Simulation summary

Q: What does GGA-PBEsol give for Na3LiPtO4 in Cm?
A: The excess enthalpy over a mechanical mixture of I4/m Li₄PtO₄ and I4/m Na₄PtO₄ is 23.30 meV/atom.

Q: What does r2SCAN+rVV10 give for monoclinic NaLi₃PtO₄ in Cm, monoclinic?
A: The excess enthalpy over a mechanical mixture of I4/m Li₄PtO₄ and I4/m Na₄PtO₄ is 38.00 meV/atom.

Q: What does HSE give for Na2Li2PtO4 in Cm (remark: doubtful: the cell and its end members may not have kept one structure)?
A: The excess enthalpy over a mechanical mixture of I4/m Li₄PtO₄ and I4/m Na₄PtO₄ is 44.18 meV/atom.